In3GaO6 (R-3), (21-34) surface, ending in InO over InO2 / DFT-r2SCAN / filled surface states above valence top 0.87 eV / empty surface states below conduction bottom 0.17 eV / tensile surface stress averaged over directions 1.1 N/m
SiP2O7 (P63/m), (0001) surface, ending in half a plane of Si over 3 O / DFT-r2SCAN / filled surface states above valence top 0.40 eV / empty surface states below conduction bottom 1.21 eV / tensile surface stress averaged over directions -0.2 N/m
orthorhombic ZrMo2O8(120) slab, top layer O, then O, O (out of MoO), half a layer of O, MoO, Mo (out of MoO), Zr and O / DFT-r2SCAN / filled surface states above valence top 0.87 eV / tensile surface stress averaged over directions 0.4 N/m
Ho3GaS6(010) slab (Cmc21), top layer 2 S, then S / DFT-r2SCAN (remark: 4f levels left out) / filled surface states above valence top 1.15 eV / tensile surface stress averaged over directions -0.8 N/m
NiSnTeO6(10-10) slab (P-31c), top layer NiO2 (out of NiTeO4), then TeO2 (out of NiTeO4) and Sn2O4 / r2SCAN+U / filled surface states above valence top 0.57 eV / tensile surface stress averaged over directions 0.4 N/m
MgNb2O6(110) slab (Pbcn), top layer O, then O and MgNb / DFT-r2SCAN / filled surface states above valence top 0.29 eV / tensile surface stress averaged over directions -0.8 N/m
Cs3SbS4·H2O (P21/c), (100) surface, ending in S over Cs / r2SCAN+rVV10 / filled surface states above valence top 0.23 eV / tensile surface stress averaged over directions 0.3 N/m
MnGa2Se4 (I-4), (100) surface, ending in half a plane of Se over MnGa2 / DFT-r2SCAN / filled surface states above valence top 0.62 eV / tensile surface stress averaged over directions 0.0 N/m
orthorhombic BeSiN2 (Pna21), (010) surface, ending in BeSiN2 over BeSiN2 / DFT-r2SCAN / filled surface states above valence top 0.43 eV / empty surface states below conduction bottom 1.17 eV / tensile surface stress averaged over directions -1.1 N/m
Zn4B6O12S(110) slab (I-43m), top layer half a layer of B, then 2 O / DFT-r2SCAN / filled surface states above valence top 0.92 eV / empty surface states below conduction bottom 0.31 eV / tensile surface stress averaged over directions -0.3 N/m
CaTiGeO5(100) slab (C2/c), top layer O, then O and CaTiGeO / DFT-r2SCAN / filled surface states above valence top 0.46 eV / tensile surface stress averaged over directions 2.2 N/m
C2H10F10N2Np2(110) slab (C2/c), top layer half a layer of F, then F / r2SCAN+rVV10 / filled surface states above valence top 0.78 eV / tensile surface stress averaged over directions 0.8 N/m
Ca2TaVO6 (P21/c), (010) surface, ending in 2 O over Ca / r2SCAN+U / filled surface states above valence top 0.39 eV / tensile surface stress averaged over directions 0.6 N/m
CaCo2F6(10-11) slab (P-31m), top layer F, then F and Co / r2SCAN+U / filled surface states above valence top 0.19 eV / tensile surface stress averaged over directions 0.7 N/m
Sr2SnVO6(010) slab (P21/c), top layer O, then O and Sr2SnVO2 / r2SCAN+U / filled surface states above valence top 0.25 eV / tensile surface stress averaged over directions -0.1 N/m
BeP2(111) slab (P41212), top layer BeP2, then 3 P / DFT-r2SCAN / filled surface states above valence top 0.56 eV / tensile surface stress averaged over directions 0.6 N/m
Bi2CoO3(SO4) (Pbcm), (121) surface, ending in O over Co (out of CoO), O (out of CoO) and BiO / r2SCAN+U+rVV10 / filled surface states above valence top 0.14 eV / tensile surface stress averaged over directions 0.2 N/m
Ba2Ca(HPO4)2(H2PO4)2(011) slab (P21/c), top layer BaHO2, then HO / DFT-r2SCAN / filled surface states above valence top 0.20 eV / empty surface states below conduction bottom 0.46 eV / tensile surface stress averaged over directions 0.6 N/m
BaAl2Sb2O7(01-12) slab (R32), top layer SbO, then O / DFT-r2SCAN / filled surface states above valence top 0.55 eV / empty surface states below conduction bottom 0.11 eV / tensile surface stress averaged over directions 1.7 N/m
RbCaBr3(100) slab (Pnma), top layer 2 Br, then Rb / r2SCAN+rVV10 / filled surface states above valence top 0.51 eV / tensile surface stress averaged over directions 0.1 N/m
MgNH (P6/m), (10-10) surface, ending in H over MgN / DFT-r2SCAN / filled surface states above valence top 0.20 eV / tensile surface stress averaged over directions 0.2 N/m
cubic double perovskite Pb2MgWO6(210) slab, top layer half a layer of Pb2O2, then MgWO4 / DFT-r2SCAN / filled surface states above valence top 0.11 eV / tensile surface stress averaged over directions 0.2 N/m
Ba2MgHfSe5 (Cmc21), (100) surface, ending in Ba2MgHfSe5 over Ba2MgHfSe5 / r2SCAN+rVV10 / filled surface states above valence top 0.33 eV / tensile surface stress averaged over directions 0.2 N/m
Y(SeO3)F(001) slab (P21/m), top layer YF, then 2 O / DFT-r2SCAN / filled surface states above valence top 0.57 eV / tensile surface stress averaged over directions 0.9 N/m